Calculated properties

Task: estimate the HISS result for the Ag3 Y4 Zn1 (110) surface in No. 123 (thickness t = 12.6 Å).
Answer: calculated energy gap 0.00 eV

Task: estimate the HSEsol result for Sr3Ca3V4O14 in Cmmm.
Answer: calculated energy gap 0.00 eV

Q: What does HISS give for the (11-20) surface of Ti4AlC2S in P-6m2 (7.8 Å film)?
A: The calculated energy gap is 0.00 eV.

Task: estimate the HSE result for CsPbIBr2 (cesium lead iodide dibromide) in No. 31.
Answer: calculated energy gap 3.57 eV

Task: estimate the HSE result for the O4 Ta1 W1 (100) surface in No. 31 (thickness t = 8.3 Å).
Answer: calculated energy gap 0.00 eV

Q: What does HSE give for Cu1 Ga1 Ti1 in No. 189?
A: The calculated energy gap is 0.00 eV.

Task: estimate the r2SCAN+D3(BJ)-ATM result for the Si6 Ti1 V2 (001) surface in No. 21 (thickness t = 12.8 Å).
Answer: calculated energy gap 0.00 eV

Q: What does GGA-PBEsol give for the Co1 Fe2 Ni3 (10-10) surface in No. 164 (thickness t = 4.3 Å)?
A: The calculated energy gap is 0.00 eV.

Q: What does HSE give for the Cd4 Hg1 S3 Te2 (010) surface in No. 8 (thickness t = 4.3 Å)?
A: The calculated energy gap is 2.77 eV.

Task: estimate the HSEsol result for a (111) film of Mn3Rh (about 8 Å thick).
Answer: calculated energy gap 0.00 eV

Task: estimate the LDA result for Hf1 In1 Sc2 in No. 123.
Answer: calculated energy gap 0.00 eV

Task: estimate the HSE result for the Co1 Rh1 (110) surface in No. 141 (thickness t = 5.1 Å).
Answer: calculated energy gap 0.00 eV